First-principles data

[DFT (LDA)] AbA/BcB/CaC/AbA/BcB-stacked 5L WSe2, registry given bottom first, anions in caps (remark: not checked against measurements): vacuum-aligned VBM (upper-side vacuum) = -5.162 eV, conduction-band minimum (CBM) measured from the upper-surface vacuum level = -4.239 eV